Within binary-encounter-Bethe (BEB) theory on G0W0 levels//ωB97X-D3(BJ), gaseous TiCl2(OH) (name: dichloro(hydroxo)titanium) (remark: not checked against measurements) is found to have a maximum total electron-impact ionization cross section of 12.5 Å² and an electron kinetic energy at the ionisation cross-section peak (E_peak) of 74 eV.
Within binary-encounter-Bethe (BEB) theory on G0W0 levels//ωB97X-D3(BJ), gaseous Zn(SiH3) (name: (silyl)zinc) (remark: this method missed its lab check) is found to have a maximum total electron-impact ionization cross section of 8.68 Å².
gaseous Ir(OMe) (name: methoxoiridium) was studied in binary-encounter-Bethe (BEB) theory on G0W0 levels//ωB97X-D3(BJ) (remark: not checked against measurements), where its maximum total electron-impact ionization cross section equals 12.7 Å² and its electron kinetic energy at the ionisation cross-section peak (E_peak) equals 72 eV.
gaseous SnH(OH)3 (name: hydridotrihydroxotin) was studied in binary-encounter-Bethe (BEB) theory on Hartree-Fock orbitals with an ωB97M-V threshold (remark: this method missed its lab check), where its maximum total electron-impact ionization cross section equals 8.67 Å².
gaseous BF3(OH2) (name: aquatrifluoroboron) was studied in binary-encounter-Bethe (BEB) theory on Hartree-Fock orbitals with an ωB97M-V threshold (remark: this method missed its lab check; its ionization threshold is unsure), where its maximum total electron-impact ionization cross section equals 6.38 Å².
gaseous SiMe2(vinyl) (name: dimethyl(vinyl)silicon) was studied in binary-encounter-Bethe (BEB) theory on G0W0 levels//ωB97X-D3(BJ) (remark: this method missed its lab check), where its maximum total electron-impact ionization cross section equals 15.7 Å².
Within binary-encounter-Bethe (BEB) theory on G0W0 levels//ωB97X-D3(BJ), gaseous Ta(NtBu)Cl3 (name: (tert-butylimido)trichlorotantalum) (remark: not checked against measurements) is found to have a maximum total electron-impact ionization cross section of 28.1 Å² and an electron kinetic energy at the ionisation cross-section peak (E_peak) of 72 eV.
Within binary-encounter-Bethe (BEB) theory on Hartree-Fock orbitals with an ωB97M-V threshold, gaseous AsMe2(NiPr2) (name: (diisopropylamino)dimethylarsine) (remark: this method missed its lab check) is found to have a maximum total electron-impact ionization cross section of 28.0 Å².